Computed values

Ti in an interstitial position (Tiᵢ) in zinc-blende cadmium sulphide (in the growth that favours it most) was studied in r2SCAN with HSE06 band edges (remark: further charges may be stable), where its formation energy with Fermi level at valence band top (charge +2) equals -0.62 eV.

Within r2SCAN with HSE06 band edges, a C-on-N antisite (C_N) in Al₅C₃N [P6₃mc] (in the growth that favours it most) is found to have a formation energy with Fermi level at valence band top (charge 0) of 0.66 eV and a formation energy with Fermi level at valence band top (charge -1) of 0.81 eV.

Within r2SCAN with HSE06 band edges, Al incorporated on the Hf sublattice (Al_Hf) in Na₂HfSi₂O₇ [P1̄] (in the growth that favours it most) (remark: further charges may be stable) is found to have a formation energy with Fermi level at valence band top (charge 0) of 1.75 eV and a formation energy with Fermi level at valence band top (charge -1) of 3.79 eV.

Within r2SCAN with HSE06 band edges, Gd incorporated on the Sc sublattice (Gd_Sc) in scandium selenite [P6₃/m] (in the growth that favours it most) is found to have a formation energy with Fermi level at valence band top (charge 0) of 0.54 eV.

Interstitial Zn in K3Zn2F7 [I4/mmm] (in the growth that favours it most) was studied in r2SCAN with HSE06 band edges (remark: further charges may be stable), where its formation energy with Fermi level at valence band top (charge +1) equals -0.43 eV.

Within r2SCAN with HSE06 band edges, Fe incorporated on the Ge sublattice (Fe_Ge) in barium tetragermanate [P321] (site 1a at 0 0 0, in the growth that favours it most) (remark: further charges may be stable) is found to have a formation energy with Fermi level at valence band top (charge +1) of -0.98 eV and a formation energy with Fermi level at valence band top (charge 0) of 0.98 eV.

Within r2SCAN with HSE06 band edges, Ti on Nb's site in BaNb2O6 [Pbam] (in the growth that favours it most) is found to have a formation energy with Fermi level at valence band top (charge 0) of 1.68 eV and a formation energy with Fermi level at valence band top (charge -1) of 2.48 eV.

Within r2SCAN with HSE06 band edges, W on Ta's site in Sr2TaN3 [C2/c] (in the growth that favours it most) is found to have a formation energy with Fermi level at valence band top (charge 0) of 0.54 eV.

Within r2SCAN with HSE06 band edges, a native Zn interstitial (Znᵢ) in Zn₂WO₄ [C2/c] (in the growth that favours it most) (remark: further charges may be stable) is found to have a formation energy with Fermi level at valence band top (charge +2) of -0.36 eV.

Within r2SCAN with HSE06 band edges, a native Ba interstitial (Baᵢ) in Ba₄Hf₃O₁₀ [I4/mmm] (in the growth that favours it most) is found to have a formation energy with Fermi level at valence band top (charge +2) of -3.67 eV.

Mn on Cu's site in AgCuHgSiSe4 [I-4] (in the growth that favours it most) was studied in r2SCAN with HSE06 band edges (remark: further charges may be stable), where its formation energy with Fermi level at valence band top (charge +1) equals -0.41 eV.

A Ba-on-Dy antisite (Ba_Dy) in double perovskite Ba₂DySbO₆ (in the growth that favours it most) was studied in r2SCAN with HSE06 band edges (remark: further charges may be stable), where its formation energy with Fermi level at valence band top (charge -1) equals 3.22 eV.

Within r2SCAN+rVV10 with HSE06 band edges, C incorporated on the P sublattice (C_P) in Sr₃In₂P₄ [Pnnm] (site 4g at 0.24 0.57 0, in the growth that favours it most) is found to have a formation energy with Fermi level at valence band top (charge +1) of 3.10 eV.

Within r2SCAN+rVV10 with HSE06 band edges, Mn incorporated on the Sb sublattice (Mn_Sb) in BiSb₃Te₆ [Cm] (site 2a at 0.19 0 0.4, in the growth that favours it most) (remark: further charges may be stable) is found to have a formation energy with Fermi level at valence band top (charge -1) of 0.47 eV.

Within r2SCAN with HSE06 band edges, a native Ge interstitial (Geᵢ) in lithium metagermanate [Cmc2₁] (in the growth that favours it most) (remark: further charges may be stable) is found to have a formation energy with Fermi level at valence band top (charge +4) of -6.53 eV, a formation energy with Fermi level at valence band top (charge +3) of -4.63 eV, a formation energy with Fermi level at valence band top (charge +2) of -3.14 eV and a formation energy with Fermi level at valence band top (charge 0) of 4.99 eV.

Within r2SCAN with HSE06 band edges, Zr on La's site in LaPdSbO6 [P312] (in equilibrium with the phases into which the crystal would decompose) (remark: further charges may be stable) is found to have a formation energy with Fermi level at valence band top (charge +1) of -0.15 eV.

A native O interstitial (Oᵢ) in Sr₂Zr₇O₁₆ [R3̄] (in the growth that favours it most) was studied in r2SCAN with HSE06 band edges (remark: further charges may be stable), where its formation energy with Fermi level at valence band top (charge +2) equals 0.49 eV.

C incorporated on the O sublattice (C_O) in calcium tetraborate [Pmn2₁] (site 4b at 0.23 0.86 0.66, in the growth that favours it most) was studied in r2SCAN with HSE06 band edges (remark: further charges may be stable), where its formation energy with Fermi level at valence band top (charge +2) equals -0.41 eV.

Nb incorporated on the Hf sublattice (Nb_Hf) in Sr₇Hf(BO₃)₆ [R3̄] (in the growth that favours it most) was studied in r2SCAN with HSE06 band edges, where its formation energy with Fermi level at valence band top (charge +1) equals -3.01 eV, its formation energy with Fermi level at valence band top (charge 0) equals 0.50 eV, its formation energy with Fermi level at valence band top (charge -1) equals 4.92 eV, its formation energy with Fermi level at valence band top (charge -2) equals 10.16 eV and its formation energy with Fermi level at valence band top (charge -3) equals 17.07 eV.

Within r2SCAN with HSE06 band edges, N incorporated on the O sublattice (N_O) in BaNbSbO₆ [P3̄1c] (in the growth that favours it most) is found to have a formation energy with Fermi level at valence band top (charge +2) of 0.37 eV.

F on O's site in GaNbO4 [C2/m] (site 4i at 0.14 0 0.02, in the growth that favours it most) was studied in r2SCAN with HSE06 band edges (remark: further charges may be stable), where its formation energy with Fermi level at valence band top (charge 0) equals 0.94 eV.

Within r2SCAN with HSE06 band edges, Ni incorporated on the Ca sublattice (Ni_Ca) in CaAg₂O₄ [I4₁/a] (in equilibrium with the phases into which the crystal would decompose) is found to have a formation energy with Fermi level at valence band top (charge +2) of 0.61 eV.

Within r2SCAN with HSE06 band edges, Al incorporated on the Sc sublattice (Al_Sc) in scandium carbodiimide [R3̄c] (in equilibrium with the phases into which the crystal would decompose) is found to have a formation energy with Fermi level at valence band top (charge +1) of 0.43 eV and a formation energy with Fermi level at valence band top (charge 0) of 1.07 eV.

A native Ca interstitial (Caᵢ) in monocalcium aluminate [P2₁/m] (in the growth that favours it most) was studied in r2SCAN with HSE06 band edges (remark: further charges may be stable), where its formation energy with Fermi level at valence band top (charge +1) equals 0.36 eV.

Gd incorporated on the Ga sublattice (Gd_Ga) in ordered Ga₀.₅Al₀.₅P [P4̄m2] (in the growth that favours it most) was studied in r2SCAN with HSE06 band edges, where its formation energy with Fermi level at valence band top (charge 0) equals 2.30 eV.

Mo incorporated on the vanadium sublattice (Mo_V) in AgZnVO₄ [I4̄] (in equilibrium with the phases into which the crystal would decompose) was studied in r2SCAN with HSE06 band edges (remark: further charges may be stable), where its formation energy with Fermi level at valence band top (charge +1) equals -1.07 eV and its formation energy with Fermi level at valence band top (charge 0) equals 1.75 eV.

Within r2SCAN with HSE06 band edges, Nb incorporated on the Hf sublattice (Nb_Hf) in Hf₃GeO₈ [I4̄2m] (site 4d at 0 0.5 0.25, in the growth that favours it most) (remark: further charges may be stable) is found to have a formation energy with Fermi level at valence band top (charge +1) of -3.32 eV, a formation energy with Fermi level at valence band top (charge 0) of 0.80 eV and a formation energy with Fermi level at valence band top (charge -1) of 5.43 eV.

Within r2SCAN with HSE06 band edges, a vacant W site (Va_W) in La₂W₂O₉ [P1̄] (site 2i at 0.22 0.94 0.27, in the growth that favours it most) is found to have a formation energy with Fermi level at valence band top (charge +1) of 4.35 eV, a formation energy with Fermi level at valence band top (charge 0) of 6.67 eV, a formation energy with Fermi level at valence band top (charge -1) of 8.02 eV, a formation energy with Fermi level at valence band top (charge -2) of 10.26 eV, a formation energy with Fermi level at valence band top (charge -3) of 12.97 eV and a formation energy with Fermi level at valence band top (charge -5) of 18.91 eV.

A S-on-Mo antisite (S_Mo) in rhombohedral molybdenum disulphide (in the growth that favours it most) was studied in r2SCAN+rVV10 with HSE06 band edges, where its formation energy with Fermi level at valence band top (charge 0) equals 3.50 eV, its formation energy with Fermi level at valence band top (charge -1) equals 4.27 eV and its formation energy with Fermi level at valence band top (charge -2) equals 5.64 eV.

Within r2SCAN with HSE06 band edges, Al on Ti's site in CaTiTeO6 [P312] (in the growth that favours it most) is found to have a formation energy with Fermi level at valence band top (charge 0) of 1.47 eV.

A Pb-on-Zr antisite (Pb_Zr) in PZT 75/25 [P1] (site 1a at 0.64 0.69 0.88, in the growth that favours it most) was studied in r2SCAN with HSE06 band edges, where its formation energy with Fermi level at valence band top (charge 0) equals 0.77 eV.

Pr on Ba's site in double perovskite Ba2MgWO6 [Fm-3m] (in the growth that favours it most) was studied in r2SCAN with HSE06 band edges (remark: further charges may be stable), where its formation energy with Fermi level at valence band top (charge +1) equals -3.07 eV and its formation energy with Fermi level at valence band top (charge 0) equals 0.57 eV.